Calculated properties

formula  space group  case  method  remark  result
interstitial F in amorphous In-Ga-Zn oxide (In:Ga:Zn = 5:1:3)  -  at a site where it rests at charge -1 as a fluoride ion, with F bonded to Zn at 2.00 Å, In at 2.24 Å, In at 2.57 Å, Fermi level at the conduction band minimum, against ½F2  HSE06  a learned potential made the glass; not checked against measurements; one site in one model  formation energy (charge -1) -2.44 eV
gas-phase reaction WOCl4 + H2O → WOCl3(OH) + HCl  -  -  transition-state theory on r²SCAN-D4//PBE0-D3(BJ)  not checked against measurements; the barrier from the reactants' complex may be much higher  log10 of the rate per molecule in s⁻¹ under 100 Pa of the co-reactant (200 °C) 1.6; log10 of the rate per molecule in s⁻¹ under 100 Pa of the co-reactant (300 °C) 1.8; log10 of the rate per molecule in s⁻¹ under 100 Pa of the co-reactant (400 °C) 2.0
amorphous sp²-bonded BN  -  one Xe atom, at one cell's lowest site, centred 3.12 Å from the nearest atom of the undisturbed glass, closest contact Xe to B 3.16 Å, at rest  r²SCAN+rVV10  the glass is a bond-switching model  harmonic wavenumber of the guest with the glass held still (highest mode) 90 cm-1; harmonic wavenumber of the guest with the glass held still (2nd highest mode) 70 cm-1; harmonic wavenumber of the guest with the glass held still (3rd highest mode) 30 cm-1
a Ga dangling bond (backed by three N) near the interface of SiO2 on the polar faces of GaN  -  0.7 Å into the GaN from interface 1, the Ga face, (0001), of GaN against SiO2, total charge 0, reaction: Ga• + H2O → Ga-OH + H  r2SCAN  one path at one site in one model; the released atom ends up bonded, not free; the end is hardly a minimum; the end differs between HSE06 and r2SCAN; not checked against measurements  reaction energy (final less initial state) 1.66 eV
NiAl (CsCl-type) Σ9[1-10](221) STGB with Cl on Ni sites  -  GB solute coverage = 1.35 atoms nm⁻²  LAK + Landauer transport  the same calculation in r2SCAN missed its lab check on pure metals' clean boundaries; a lower structure may exist; may not be converged  specific resistance added to the clean boundary's 0.080 fΩ m²; specific resistance 1.26 fΩ m²; mean electron reflection probability 57.1 %; Landauer conductance per area 0.4540 ×10¹⁵ S/m²
InGaZnO4 (amorphous, low density, 5.53 g/cm³)  -  O atom (neighbours Zn at 1.96 Å (which has 4 O), In at 2.08 Å (4 O), In at 2.13 Å (5 O), In at 2.46 Å (5 O); 2.51 Å from the defect) at an O vacancy (charge +2; the missing O was bonded to 1 In, 1 Ga and 1 Zn; nearest metals Ga at 2.0 Å, Zn at 2.1 Å, In at 2.3 Å, Ga at 2.6 Å and Ga at 3.3 Å)  r2SCAN  such values missed their lab check; a learned potential made the glass; includes a lasting rearrangement of the glass  quadrupole coupling C_Q of ¹⁷O -3.66 MHz; field-gradient asymmetry η 0.41
α-Al2O3  R-3c  Re on Al's site, charge +1, 3 unpaired electrons, no free-carrier scattering, 1e20 defects/cm³  HSE06 (partly with r²SCAN force constants) + T-matrix and Boltzmann transport  the same calculation in r2SCAN missed its lab check on dopants that give free carriers; the defect's scattering is probably a little low; leaves out scattering by the defect's spin or reorientation  mean phonon-defect scattering rate (2 THz) 4.1 ns⁻¹; mean phonon-defect scattering rate (3 THz) 41 ns⁻¹; mean phonon-defect scattering rate (4 THz) 350 ns⁻¹; mean phonon-defect scattering rate (6 THz) 160 ns⁻¹; mean phonon-defect scattering rate (8 THz) 110 ns⁻¹; mean phonon-defect scattering rate (12 THz) 130 ns⁻¹
c-boron phosphide  -  fluorine-for-phosphorus substitution (F(P)), 1×10²⁰ defects per cm³ in the +1 charge state, 1 unpaired spin each, F displaced from the lattice site, without phonon-carrier scattering  HSE06 (partly with r²SCAN force constants) + T-matrix and Boltzmann transport  the same calculation in r2SCAN missed its lab check on dopants that give free carriers; leaves out scattering by the defect's spin or reorientation; from a small supercell, whose images affect the defect strongly  reduction of the lattice thermal conductivity at 300 K 75 %; added thermal resistivity at 300 K 5.5 m K/kW
intrinsic stacking fault (ISF) on the (111) plane of random zincblende GaAs0.917Bi0.083  -  no segregation  HSE06 on r²SCAN geometries  the same calculation in r2SCAN missed its lab check  fault energy 44.5 mJ/m²
electron-impact dissociative attachment of CHBrI2 gas forming CHI2 and Br⁻  -  -  CCSD(T)//ωB97X-D3(BJ)  not checked against measurements  thermochemical threshold energy at 0 K -0.81 eV
polar Pca2₁ phase of Hf0.5Zr0.5O2 with 3.12 cat.% Sr and compensating vacancies on 1.56% of O sites  -  (001)-oriented film, ε = +3% (biaxial), one Zr16Hf15SrO63 special quasirandom structure, monodomain, x1 along the long cell axis, x3 along P referenced to fluorite  PBEsol  not checked against measurements  elastic constant C44 72 GPa; elastic constant C55 38 GPa; elastic constant C66 77 GPa
the reaction HCHO* → HCO* + H* on Si-terminated tetragonal WSi2(112)  -  -  optB88-vdW//rev-vdW-DF2  not checked against measurements  reaction energy (each species adsorbed separately) 0.17 eV
interstitial H in amorphous In2O3  -  Fermi level at the conduction band minimum, against ½H2  HSE06 (relaxed in HSE06)  a learned potential made the glass; not checked against measurements  standard deviation over samples of the formation energy at the most stable site (charge +1) 0.10 eV; standard deviation over samples of the formation energy at the most stable site (charge -1, counting only the hydride at -1) 0.25 eV
Si dangling bond (backed by three N) with added O near the interface of SiO2 on Si3N4  -  2.0 Å into the a-Si3N4 from interface 1  r2SCAN  one site in one model; the site was built around H, so may be tight; a lower structure may be missing; the defect moves or rebonds away from this site; not checked against measurements  binding energy (positive if bound) relative to a free O atom (charge 0 before and after) 5.82 eV; binding energy (positive if bound) relative to a free O atom (charge -1 before and after) 7.53 eV; binding energy (positive if bound) relative to a free O atom (Fermi level at the VBM of amorphous Si3N4) 5.40 eV; binding energy (positive if bound) relative to a free O atom (Fermi level at mid-gap of amorphous Si3N4) 7.10 eV; binding energy (positive if bound) relative to a free O atom (Fermi level at the CBM of amorphous Si3N4) 7.53 eV
(001) facet of monoclinic-phase ZrO2, fluorinated to 7.5 bridging F per nm²  -  surface Zr atom (bonded to 5 O and 2 F; 1.4 Å below the surface's top heavy atom; one of 4 alike)  HSE06 ΔSCF on r²SCAN+rVV10 geometries  its lab check passed, but had no case like this; less sure for a transition metal in a compound  core-level Zr 3d5/2 binding-energy shift (relative to the substrate's own line) 0.33 eV
isolated slab with 8 metal-atom layers built from bulk ferroelectric Pca21 Hf0.5Zr0.5O2 in the (101) orientation  -  polar axis: c, ordering: alternate Hf and Zr planes, adsorbates per 37 Å²: 1 OH⁻ on positive face, 1 H⁺ on negative face  r²SCAN+rVV10  not checked against measurements  mean bond length in cation layer 1 (counted from the polarization's positive face) 2.075 Å; mean bond length in cation layer 2 (counted from the polarization's positive face) 2.169 Å; mean bond length in cation layer 3 (counted from the polarization's positive face) 2.152 Å; mean bond length in cation layer 4 (counted from the polarization's positive face) 2.142 Å; mean bond length in cation layer 5 (counted from the polarization's positive face) 2.141 Å; mean bond length in cation layer 6 (counted from the polarization's positive face) 2.139 Å
aqueous species WO3F(OH)²⁻  -  distorted trigonal bipyramidal, singlet  B3LYP-D4/C-PCM with no outer waters  -  bond length from W to F 2.105 Å; bond length from W to oxo 1.780 Å; bond length from W to hydroxide 2.006 Å
pristine Ir(111)  -  surface Ir atom (bonded to H and 9 Ir, and to C of the adsorbate; level with the adsorbate-free surface's top heavy atom) beside intact adsorbed CoCp2, adsorption density 0.98 nm⁻²  r²SCAN on r²SCAN+rVV10 geometries  partly dissociated, with a bond stretched by over 18%  Bader charge of Ir (ground state) -0.01 e; Bader charge of Ir (with the core hole, counting its charge) -0.16 e
silicon (Si)  -  gold–hydrogen complex (Au(Si)–H(i)), charge state -2  r2SCAN  such values missed their lab check; one k-point can split like atoms by about 0.3 eV; the frozen core may make Si's shifts 10 to 20% too large  initial-state Si 2p binding-energy shift from the perfect crystal (mean over 3 atoms 2.3 Å from the defect's centre) -1.00 eV; initial-state Si 2p binding-energy shift from the perfect crystal (mean over 3 atoms 3.1 Å from the defect's centre) -0.63 eV; initial-state Si 2p binding-energy shift from the perfect crystal (one atom 3.2 Å from the defect's centre) -0.82 eV; initial-state Si 2p binding-energy shift from the perfect crystal (one atom 3.6 Å from the defect's centre) -0.47 eV; initial-state Si 2p binding-energy shift from the perfect crystal (mean over 2 atoms 3.7 Å from the defect's centre) -0.48 eV; initial-state Si 2p binding-energy shift from the perfect crystal (mean over 6 atoms 4.0 Å from the defect's centre) -0.68 eV
gas-phase formation of Rh(SiH3)(CO)2 and SiH3CH2CHCH2 from Rh(CH2CHCH2)(CO)2 and Si2H6 by silylation  -  -  transition-state theory with Eckart tunneling on PBE0-D3(BJ)//ωB97X-D3(BJ)  not checked against measurements  log10 of the rate constant in cm³ molecule⁻¹ s⁻¹ (100 °C, high-pressure limit) -19.0; log10 of the rate constant in cm³ molecule⁻¹ s⁻¹ (200 °C, high-pressure limit) -18.2; log10 of the rate constant in cm³ molecule⁻¹ s⁻¹ (300 °C, high-pressure limit) -17.6; log10 of the rate constant in cm³ molecule⁻¹ s⁻¹ (400 °C, high-pressure limit) -17.2
gallium nitride (GaN)  -  platinum-for-gallium substitution (Pt(Ga)), total magnetic moment 1 μB for q = +2 and 2 μB for q = +1  DD-r²SCAN  such barriers missed their lab check, and real ones can be far lower  classical capture barrier from the configuration-coordinate curves (hole capture at charge +1) 0.00 eV; Marcus capture barrier (hole capture at charge +1) 0.00 eV
(0001) face of alpha-quartz SiO2 bearing 9.7 geminal silanols per square nanometer  -  etch step (*O)SiF3 + COF2(g) → *OCOF + SiF4(g) (COF2 breaking the last Si-O back bond; once the site has reacted with 1 HF), in-plane cell area of 1.44 nm²  HSE06-D3(BJ)//r²SCAN+rVV10 with a ωB97M-V cluster correction  not checked against measurements  adsorption energy before reaction (negative if bound) -0.24 eV; reaction energy (from the separated reactants to the separated products) -0.27 eV; reaction energy (from the separated reactants to the adsorbed products, before desorption) -0.03 eV
diniobium nitride (Nb2N)  No. 162  vacancy-assisted cobalt migration, substitutional on the Nb site, paired with V_Nb  RPBE on r²SCAN geometries  not checked against measurements; a lower path may be missing; activation energies built on it missed their lab check  migration barrier (within the (001) plane) 2.67 eV; upper bound on the migration barrier (in all three dimensions) 2.93 eV; top of the highest hop in which the guest moves (above the lowest guest-vacancy pair) 1.75 eV
gas-phase dissociative ionization e⁻ + AlMe(OH) → Al(OH)⁺ + CH3 + 2 e⁻  -  -  B2GP-PLYP-D3(BJ)//ωB97X-D3(BJ)  not checked against measurements  thermochemical threshold energy at 0 K 10.25 eV
aqueous cleavage of the Si-N bond of Si(NH2)3-NHSiH3 (a cluster model of silicon nitride) by water (helped by NH4⁺)  -  associative pathway, 3 additional explicit waters, etchant concentration 1 mol/L  ωB97M-V/SMD//B3LYP-D4  this method missed its lab check  electronic energy of the reactant complex relative to the separated reactants -47.2 kJ/mol; electronic energy of the first transition state relative to the separated reactants (Si-O forms and H transfer) -21.0 kJ/mol; electronic energy of the first intermediate relative to the separated reactants (adduct) -85.1 kJ/mol; electronic energy of the second transition state relative to the separated reactants (H transfer) -60.8 kJ/mol; electronic energy of the second intermediate relative to the separated reactants (adduct) -102.9 kJ/mol; electronic energy of the third transition state relative to the separated reactants (H transfer) -78.9 kJ/mol
gas-phase oxidative addition Ru(tmm)(CO)2 + SiH2Cl2 → Ru(SiH2Cl)(tmm)Cl(CO)2  -  tmm: trimethylenemethane  transition-state theory with Eckart tunneling on ωB97M-V//ωB97X-D3(BJ)  this method missed its lab check on rates; overstated, as the saddle lies below the reactants; may be far slower at low pressure; the pair may be trapped as a complex  log10 of the rate constant in cm³ molecule⁻¹ s⁻¹ (100 °C, high-pressure limit) -13.7; log10 of the rate constant in cm³ molecule⁻¹ s⁻¹ (200 °C, high-pressure limit) -14.2; log10 of the rate constant in cm³ molecule⁻¹ s⁻¹ (300 °C, high-pressure limit) -14.4; log10 of the rate constant in cm³ molecule⁻¹ s⁻¹ (400 °C, high-pressure limit) -14.6
zinc-blende Ge0.5Si0.5  -  ruthenium-for-germanium substitution (Ru(Ge)), ordered approximant, 1×10²⁶ neutral defects/m³  r²SCAN + T-matrix and Boltzmann transport  this method missed its lab check; the real, disordered material conducts heat much less well  lattice thermal conductivity at 200 K 122 W/(m K); lattice thermal conductivity at 400 K 66.3 W/(m K); lattice thermal conductivity at 600 K 46.4 W/(m K)
gaseous InH(NMe3)  -  name: hydrido(trimethylamine)indium  ωB97M-V//ωB97X-D3(BJ)  -  ground-state spin multiplicity 1
Ru(0001), with a quarter layer of O in hcp hollows (2×2)  -  surface Ru atom (bonded to O and 9 Ru, and to C of the adsorbate; 1.1 Å below the adsorbate-free surface's top heavy atom; one of 2 alike) beside intact adsorbed CH2, coverage 0.99 per nm²  r²SCAN+rVV10  -  bond length Ru-O 2.04 Å; shortest bond length Ru-Ru 2.60 Å; longest bond length Ru-Ru 2.84 Å; bond length Ru-C (to the adsorbate) 2.03 Å
tetragonal PbZr0.5Ti0.5O3(001) thin film (space group P4mm) with silver (001) top and bottom electrodes shorted together  -  17 cation planes thick, ending in (Zr,Ti)O2, ordered alloy, fcc Ag strained to fit the film, abrupt single-domain model  TASK on r²SCAN+rVV10 geometries  the same calculation in r2SCAN+rVV10 missed its lab check; sensitive to the k-mesh; a band edge is near the Fermi level in r2SCAN+rVV10, so carriers may spill into the film; includes any change in the interface's bonding  change in the electron barrier on polarization switching (pointing away from the electrode minus toward it) 1.77 eV
AlH2Cl(ads) on RhAl(110) with Al/Rh termination  -  -  detailed balance with unit sticking on RPBE//rev-vdW-DF2  the same calculation in rev-vdW-DF2 missed its lab check on binding energies  log10 of the desorption rate constant in s⁻¹ (200 °C) -11.0; log10 of the desorption rate constant in s⁻¹ (300 °C) -6.4; log10 of the desorption rate constant in s⁻¹ (400 °C) -3.1
gaseous VMe4⁺  -  singlet, cation of: tetramethylvanadium  ωB97X-D3(BJ)  -  V-C distance (center to ligand) 1.941 Å; smallest C-V-C angle 109 degrees; largest C-V-C angle 110 degrees